monoclinic HfO2 (space group P21/c), Si on Hf's site next to interstitial O, charge +1, at a 3-fold site of O, C1 symmetry, atom: the defect's Si, with 6 O as neighbours by r2SCAN → largest eigenvalue of the on-site force-constant matrix (all other atoms held fixed) 34.8 eV/Å², intermediate principal value of the onsite force-constant tensor Φ_ii (all other atoms clamped) 20.6 eV/Å², on-site force constant along the softest direction (all other atoms fixed) 18.4 eV/Å²
beta-Si3N4 (space group P63/m), C on N's site next to a vacancy of N, charge 0, Cs symmetry, atom: the defect's C, with 3 Si as neighbours by r2SCAN → largest eigenvalue of the on-site force-constant matrix (all other atoms held fixed) 52.5 eV/Å², intermediate principal value of the onsite force-constant tensor Φ_ii (all other atoms clamped) 38.2 eV/Å², on-site force constant along the softest direction (all other atoms fixed) 7.05 eV/Å²
diamond cubic Si (space group Fd-3m), N on Si's site next to S on Si's site, charge 0, C3v symmetry, atom: the defect's S, with 3 Si as neighbours by r2SCAN → largest eigenvalue of the on-site force-constant matrix (all other atoms held fixed) 8.24 eV/Å², intermediate principal value of the onsite force-constant tensor Φ_ii (all other atoms clamped) 8.10 eV/Å², on-site force constant along the softest direction (all other atoms fixed) 5.10 eV/Å²
4H-SiC (space group P63mc), H interstitial defect neighboring a H interstitial defect, 4H polytype, charge 0, C3v symmetry, atom: the other of the defect's two H, with 1 H as neighbours by r2SCAN → largest eigenvalue of the on-site force-constant matrix (all other atoms held fixed) 31.6 eV/Å², intermediate principal value of the onsite force-constant tensor Φ_ii (all other atoms clamped) 5.31 eV/Å², on-site force constant along the softest direction (all other atoms fixed) 5.13 eV/Å², harmonic zero-point energy difference (H minus D) 85 meV